## ZrTiAs2 [P-3m1]
AM05 results
N(E) within ~0.2 eV of E_F: 0.710 states/eV per atom

## RuCo2Ni2 [#166]
DFT-PBEsol results
lowest zone-center optical phonon frequency (negative if imaginary): 88.05 1/cm